Computed values

NaScTi2O6 (R3, No. 146) was studied in PBEsol, where its G_Hill equals 68.71 GPa, its polycrystalline Young's modulus (Hill) equals 179.0 GPa, its C11 equals 296.9 GPa, its C12 equals 132.2 GPa and its C13 equals 81.31 GPa.

Li4NiN2 (Immm, No. 71) was studied in PET-OMat-S (machine-learned potential) (remark: not the ground state), where its G_Hill equals 27.84 GPa, its polycrystalline Young's modulus (Hill) equals 70.02 GPa, its VRH Poisson's ratio equals 0.258, its polycrystalline P-wave velocity equals 6.199 km s⁻¹, its transverse sound velocity vt of the polycrystalline aggregate equals 3.542 km s⁻¹ and its Debye temperature derived from elastic moduli equals 508.5 K.

Within SevenNet-l3i5 (machine-learned potential), Ca2Ag2GaSn3 (Cm, No. 8) (at 0.5 gigapascals) is found to have a G_Hill of 12.62 GPa, a polycrystalline Young's modulus (Hill) of 34.99 GPa, a VRH Poisson's ratio of 0.387, a polycrystalline P-wave velocity of 3.313 km s⁻¹, a transverse sound velocity vt of the polycrystalline aggregate of 1.425 km s⁻¹ and a Debye temperature derived from elastic moduli of 165.9 K.

Within SevenNet-0 (machine-learned potential), LiBa2RuO6 (I4/mmm, No. 139) (cell parameters taken from LiSr2RuO6) is found to have a G_Hill of 53.81 GPa, a polycrystalline Young's modulus (Hill) of 144.9 GPa, a VRH Poisson's ratio of 0.347, a polycrystalline P-wave velocity of 5.946 km s⁻¹, a transverse sound velocity vt of the polycrystalline aggregate of 2.881 km s⁻¹ and a Debye temperature derived from elastic moduli of 418.1 K.

Within PET-MAD-S 1.6 (machine-learned potential), MgCdZn3Se5 (Imm2, No. 44) is found to have a G_Hill of 23.38 GPa, a polycrystalline Young's modulus (Hill) of 61.45 GPa, a VRH Poisson's ratio of 0.314, a polycrystalline P-wave velocity of 4.189 km s⁻¹, a transverse sound velocity vt of the polycrystalline aggregate of 2.180 km s⁻¹ and a Debye temperature derived from elastic moduli of 249.9 K.

CsRb3Gd4Se8 (R-3m) was studied in MACE-MPA-0 (machine-learned potential), where its G_Hill equals 21.85 GPa, its polycrystalline Young's modulus (Hill) equals 53.98 GPa, its C11 equals 69.14 GPa, its C12 equals 17.22 GPa, its C13 equals 18.44 GPa and its C33 equals 60.02 GPa.

Within SevenNet-l3i5 (machine-learned potential), Ni6IrPt (P4/mmm, No. 123) is found to have a G_Hill of 82.36 GPa, a polycrystalline Young's modulus (Hill) of 222.5 GPa, a C11 of 317.0 GPa, a C12 of 208.9 GPa, a C13 of 216.0 GPa and a C33 of 318.8 GPa.

Within r2SCAN, Pu2InSi (P4/mmm, No. 123) (remark: not the ground state; doubtful) is found to have a G_Hill of 27.43 GPa, a polycrystalline Young's modulus (Hill) of 71.78 GPa, a C11 of 107.3 GPa, a C12 of 17.78 GPa, a C13 of 52.01 GPa and a C33 of 117.8 GPa.

Mn4Fe3Ni (P-4m2, No. 115) was studied in MEAM (force field), where its G_Hill equals 47.95 GPa, its polycrystalline Young's modulus (Hill) equals 130.2 GPa, its C11 equals 189.8 GPa, its C12 equals 137.0 GPa, its C13 equals 131.5 GPa and its C33 equals 189.4 GPa.

Ru2AgSn4 (R-3m) was studied in PET-MAD-S 1.6 (machine-learned potential), where its G_Hill equals 31.83 GPa, its polycrystalline Young's modulus (Hill) equals 86.03 GPa, its C11 equals 116.4 GPa, its C12 equals 76.01 GPa, its C13 equals 82.12 GPa and its C33 equals 172.1 GPa.

RuNi6Pd2 (Immm, No. 71) was studied in PET-OMat-S (machine-learned potential), where its G_Hill equals 79.72 GPa, its polycrystalline Young's modulus (Hill) equals 208.0 GPa, its VRH Poisson's ratio equals 0.304, its polycrystalline P-wave velocity equals 5.317 km s⁻¹, its transverse sound velocity vt of the polycrystalline aggregate equals 2.819 km s⁻¹ and its Debye temperature derived from elastic moduli equals 406.9 K.

Within PET-OMat-S (machine-learned potential), Pt5Ni4Au (P4/mmm) is found to have a G_Hill of 64.61 GPa, a polycrystalline Young's modulus (Hill) of 175.3 GPa, a C11 of 326.0 GPa, a C12 of 140.3 GPa, a C13 of 168.8 GPa and a C33 of 238.2 GPa.

Within PET-OMat-S (machine-learned potential), Pu2Pt2Ga (P4/mbm, No. 127) (remark: not the ground state) is found to have a G_Hill of 31.15 GPa, a polycrystalline Young's modulus (Hill) of 84.36 GPa, a C11 of 119.9 GPa, a C12 of 75.33 GPa, a C13 of 84.90 GPa and a C33 of 146.5 GPa.

Within rVV10, C6H6Se4 (P21, No. 4) is found to have a G_Hill of 4.10 GPa, a polycrystalline Young's modulus (Hill) of 11.15 GPa and a VRH Poisson's ratio of 0.358.

Within SevenNet-0 (machine-learned potential), Co5Cu2 (C2/m, No. 12) is found to have a G_Hill of 47.46 GPa, a polycrystalline Young's modulus (Hill) of 130.6 GPa, a VRH Poisson's ratio of 0.376, a polycrystalline P-wave velocity of 5.156 km s⁻¹, a transverse sound velocity vt of the polycrystalline aggregate of 2.298 km s⁻¹ and a Debye temperature derived from elastic moduli of 345.7 K.

Within HISS, RhCo2Pt2Al5 (P4/mmm, No. 123) (remark: doubtful) is found to have a G_Hill of 83.00 GPa, a polycrystalline Young's modulus (Hill) of 214.4 GPa, a C11 of 221.7 GPa, a C12 of 143.2 GPa, a C13 of 134.1 GPa and a C33 of 286.7 GPa.